Computed values

Hf3Zr2Ni2 in C2/m by DFT (r2SCAN) → interband ε2 at 0.5 eV 77, interband ε2 at 0.75 eV 51, interband ε2 at 1 eV 38, interband ε2 at 1.25 eV 33, interband ε2 at 1.5 eV 29, interband ε2 at 2 eV 21
tetragonal Hf₂MgNSc in P4/mmm by DFT (r2SCAN) → interband ε2 at 0.5 eV 1.7, interband ε2 at 0.75 eV 5.7, interband ε2 at 1 eV 15, interband ε2 at 1.25 eV 28, interband ε2 at 1.5 eV 24, interband ε2 at 2 eV 15